DFT results

- La27CrIr17 (space group P1), isolated Cr solute atom: DFT-r2SCAN (remark: with the Cr on La) heat of solution of the dopant 0.29 eV, heat of solution of the dopant at saturation 0.29 eV, change of volume by one atom of the dopant -4.7 Å³, binding energy of the dopant with a vacancy -0.06 eV
- La3ZnO (space group Cmcm), (001) surface: r2SCAN+rVV10 work function 2.57 eV
- BaCu2GeSe4 (space group P3121): r2SCAN+rVV10 shear modulus 27 GPa, Young's modulus 70 GPa
- InSbTe3 (space group R3m): DFT-HSE06 computed least direct gap 0.86 eV, computed band gap with spin-orbit coupling 0.13 eV
- KAg2Te2 (space group I4/mmm), neutral point defect V_Ag: r2SCAN+rVV10 change of the net moment by a vacancy 0.00 μB
- ScInTe3 (space group Cmc21): r2SCAN+rVV10 (remark: no self-trapped carrier was found) hole self-trapping energy 0.00 eV
- L12 Zr3Al(111) surface: DFT-r2SCAN (remark: on (111), O next to Zr, H to Al and Zr) energy of H2O's fragments side by side in r2SCAN -3.05 eV
- Ag3PbSe4 (space group I-42m): r2SCAN+rVV10 net moment 0.00 μB/atom
- Al6C3N2 (space group R-3m): r2SCANh energy of formation -0.65 eV/atom
- Cu2PS4(101) surface (space group I-4): DFT-r2SCAN surface energy 0.45 J/m2
- YZrRu2 (space group P4/mmm): r2SCAN+rVV10 density 8.71 g/cm³, energy above competing phases -4 meV/atom, cohesive energy 6.47 eV/atom, states at Fermi level 0.37 per eV per atom
- Li3Nb6O11 (space group P-3m1): DFT-r2SCAN (remark: the magnetic order is undecided) net moment 0.15 μB/atom
- Bi3SbTe6 (space group R-3m): DFT-HSE06 computed band gap 0.76 eV
- C49 TiSi2 (space group Cmcm), (021) surface: r2SCAN+rVV10 work function 4.89 eV; vs measured: TiSi2 (Fddd): work function = 3.95 eV
- Sn8Ge7MoF48 (space group Fmmm): r2SCAN0 (remark: the magnetic order is undecided) net moment 0.03 μB/atom
- KZn4As2P (space group R-3m): G₀W₀@r2SCAN computed band gap by G0W0 0.59 eV
- Pt2Ag3 (space group R-3m): r2SCAN+rVV10 energy of formation -0.07 eV/atom
- Zr2CO(10-17) surface (space group R-3m): DFT-r2SCAN work function 3.00 eV
- Bi3O2S3 (space group I4/mmm): G₀W₀@r2SCAN computed band gap by G0W0 0.99 eV
- Sr2LaN2 (space group R-3m): rev-vdW-DF2 volume 24.5 Å³/atom
- Ca3Ta2O8 (space group I41/a): DFT-HSE06 computed band gap 5.86 eV
- Ti3TaIn2C2 (space group P3m1): r2SCAN+rVV10 bulk modulus 156 GPa
- BaSn3(10-10) surface (space group P63/mmc): DFT-r2SCAN surface energy 0.41 J/m2
- AgTa3O8 (space group Ibam): DFT-r2SCAN energy of formation -2.74 eV/atom